Calculated properties

With r²SCAN, we obtain for the (11-20) face of PbCdSnTe3 [P3m1] (d_slab = 6.6 Å) (remark: doubtful: the cell's symmetry or starting geometry may have kept it from a lower structure) a mean distance to the nearest neighbour of 2.879 Å, a distance between the film's outermost nuclei of 4.850 Å and a shortest distance between two atoms of 2.721 Å.